At the r²SCAN level, Pd3Co(100) surface (No. 123) (top layer a half-occupied layer of CoPd, then 2 Pd) shows an average surface stress (f_xx + f_yy)/2 (positive in tension) of 1.4 N/m. At the r2SCAN+rVV10 level, the (11-20) surface of KGaBr4 (R3c) (ending in half a plane of Br over half a plane of Br and K) shows an average surface stress (f_xx + f_yy)/2 (positive in tension) of 0.2 N/m.